Crystal; Case; Theory; Remark; Segregation energy at the preferred site with respect to the substitutional position in bulk Cu (negative = exothermic) [eV]
Zr at the Σ17 (410)[001] symmetric tilt grain boundary in fcc Cu; one solute atom per 0.79 nm²; RPBE; the same calculation in r2SCAN missed its lab check; -1.45